bcc Mo Σ9 (221)[1-10] symmetrical tilt grain boundary containing Ag, solute coverage of 1.12 nm⁻²; r²SCAN (remark: this method missed its lab check); solute segregation energy from its most stable site in bulk Mo to the most favourable segregation site (negative for exothermic segregation): -1.13 eV